DFT results

magnesium orthotellurate (Mg₃TeO₆) (space group R3), F-for-O substitution, 9b site (0.05, 0.37, 0.28), under growth conditions most favorable to the defect by r2SCAN with HSE06 band edges → ΔH_f (E_F = E_VBM + E_g/2) 0.45 eV
Na₃H₅Se₄O₁₆ (space group P1̄), p-type carriers by r2SCAN + SOC (remark: The holes are so heavy that they may hop rather than move in bands, which the calculation assumes) → largest ratio of power factor to scattering time at 600 K 4.9 ×10¹⁰ W/(m K² s), largest ratio of power factor to scattering time at 900 K 4.9 ×10¹⁰ W/(m K² s)
As₁₀Te₉₀ glass by DFT (r2SCAN) → low-frequency dielectric constant 32.140
Sr4IrSn8 (space group Pmm2) by DFT (r2SCAN) → principal component of the electric field gradient at the iridium site -10.0 ×10²¹ V/m², EFG asymmetry (Ir) 0.15, magnitude of the Ir quadrupole coupling constant 198 MHz, position of the highest-frequency peak in the iridium NQR spectrum 99.5 MHz